Simulation summary

Within DFT (PBEsol), tetragonal NbSbO5 (P4/n) is found to have a minimum optical phonon frequency ω_min at the Γ point (imaginary modes negative) of 69.03 1/cm, a mean high-frequency relative permittivity of 4.950 and a static refractive index n(0) averaged over directions of 2.225.

orthorhombic ordered Mg0.75Cd0.25O (Imm2) was studied in DFT (PBEsol), where its minimum optical phonon frequency ω_min at the Γ point (imaginary modes negative) equals 121.9 1/cm.

cubic intermetallic MgYAuGa (F-43m) (+1% uniaxial strain parallel to [110]) was studied in hybrid DFT (HSE06), where its minimum optical phonon frequency ω_min at the Γ point (imaginary modes negative) equals 80.39 1/cm.

tetragonal intermetallic Cd2La3In (P4/mmm) was studied in SevenNet-0 (machine-learned potential), where its minimum optical phonon frequency ω_min at the Γ point (imaginary modes negative) equals 34.74 1/cm.